First-principles data

OFR2 run on PtAg (R-3m), at 7.5 GPa finished: density of electronic states g(E) within roughly 0.2 eV on either side of the Fermi level = 0.652 states/eV per atom, avg. Fermi velocity vF = 5.510 10⁵ m/s
RPA@r2SCAN run on AlMg₂O₄ (I4/mmm) finished: formation energy per atom = -2.50 eV atom⁻¹
r²SCAN run on Rh₃BaGe₂ (P6/mmm) finished: formation energy per atom = -0.71 eV atom⁻¹
PBEsol run on SnNb₂Ca₂Ge (Cmcm), +1% uniaxial strain along [010] finished: volume per atom = 22.9 Å3/atom
EAM (force field) run on Zr4CuNi (I422) finished: elastic tensor component C44 = 49.97 GPa, polycrystalline Poisson's ratio ν (Hill average) = 0.377, vL (polycrystal) = 4.632 km s⁻¹, polycrystalline transverse sound velocity = 2.059 km s⁻¹, elastic Debye temperature θD = 264.2 K
PBEsol+SOC run on HoAgO₂ (R3̄m) (remark: not the ground state) finished: largest on-site spin moment = 3.688 μB, largest magnitude of the atomic orbital moment μL = 3.165 μB
PBE0@PBE run on NbTa₂SbO₁₀ (Pm), +4.5% biaxial strain in the (010) plane finished: calculated lowest direct band-gap energy E_dir = 4.390 eV
RPA@r2SCAN run on WNb (P4/nmm) finished: energy relative to the Fd3̄m ordering = 21.61 meV per atom
HSEsol run on Zn₃Be₂Se₂Te₃ (R3m) finished: calculated lowest direct band-gap energy E_dir = 1.983 eV
LDA run on SrB2O3F2 (P31m) (remark: doubtful: it includes the strain energy of another functional's geometry) finished: formation energy per atom = -3.28 eV atom⁻¹
HLE16 run on Li₉NSe₃ (Pm3̄m) finished: ⟨ε∞⟩ = 4.036, threshold energy for strong absorption (10 per micrometer) = 4.660 eV, power reflection coefficient at 589 nm = 12.48 %, 589 nm refractive index = 2.093, extinction coefficient at 589 nm = 0.000, 193 nm refractive index = 2.218
HSE06 run on LuGeSi (Cmcm) (remark: without LO-TO splitting) finished: highest phonon wavenumber at q = 0 (without LO–TO splitting) = 428 cm^-1
r²SCAN run on alpha-PbO2-type SnO₂ (Pbcn), -2.4% uniaxial strain along [001] finished: median optical transition energy E_med = 9.775 eV, ΔE vs. the undeformed cell = 5.494 meV per atom, uniaxial tensile stress (negative in compression) = -5.835 GPa
MGGAC run on Sc₂SbS (R3̄m) finished: calculated band gap Eg = 0.00 eV
LDA (VWN) run on PbLa (I4₁/amd) finished: density of electronic states g(E) within roughly 0.2 eV on either side of the Fermi level = 0.721 states/eV per atom, avg. Fermi velocity vF = 5.179 10⁵ m/s
r²SCAN run on HfMgSi₂O₇ (C2) finished: threshold energy for strong absorption (10 per micrometer) = 6.497 eV, power reflection coefficient at 589 nm = 7.568 %, 589 nm refractive index = 1.759, extinction coefficient at 589 nm = 0.000, 193 nm refractive index = 2.284, extinction coefficient at 193 nm = 0.104